When calcium nitride (CaN₆) in No. 70 ((100) biaxial strain, ε = -2.4%) is calculated with DFT (PBEsol), the conduction-band effective mass is 0.80 m₀.
When Ti2CoAl5 in P4/mmm (at 4.5 GPa) is calculated with r2SCAN meta-GGA (remark: doubtful), the V/N is 14.2 A^3/atom.
We ran DFT (PBEsol) on vanadium molybdenum silicide (V₂MoSi) in No. 40 and found that its formation energy per atom is -0.54 eV per atom.
We ran MS-B86bl on strontium molybdenum fluoride (SrMoF₆) in No. 166 and found that its calculated Eg is 0.00 eV.
When Mg4In3Cd in P4/mmm is calculated with PET-OMat-S (machine-learned potential) (remark: doubtful: it relaxed to a cell whose proportions differ from the given one's by over 8%), the V/N is 23.1 A^3/atom.
We ran HSE06 hybrid DFT on RhCo₇ intermetallic in No. 187 ((112̄0) biaxial strain, ε = +2.4%) and found that its average DOS within approximately ±0.2 eV of the Fermi level is 0.318 states/eV per atom, its spin polarisation near the Fermi level is -38.93 % and its maximum atom-resolved spin moment is 2.144 μ_B.
When GaAlBP₃ in No. 8 is calculated with r2SCAN meta-GGA, the V/N is 17.2 A^3/atom.
We ran PET-OMat-S (machine-learned potential) on CdHgSeTe in No. 25 and found that its V/N is 33.5 A^3/atom.
When C₂₂H₁₈O₂ in No. 2 (at 4 GPa) is calculated with DD-PBE0, the calculated smallest direct gap is 3.959 eV.
We ran DFT (PBEsol) on Cd₅Be₃S₇Te in No. 8 and found that its calculated Eg is 1.35 eV.
We ran r2SCAN+D3(BJ) on barium gold nitride (Ba₂AuN) in No. 160 and found that its calculated Eg is 1.05 eV.
When yttrium iron germanide (YFeGe) in No. 129 is calculated with DFT-LDA, the calculated Eg is 0.00 eV.